DFT results

| formula | space group | method | remark | excess enthalpy over a mechanical mixture of Pmm2 Ag₆SiSb and Pmm2 Ag₆AlSb [meV atom⁻¹] |
|---|---|---|---|---|
| Ag₁₂AlSiSb₂ | No. 42 | rSCAN | doubtful: it includes the strain energy of another functional's geometry | 0.553 |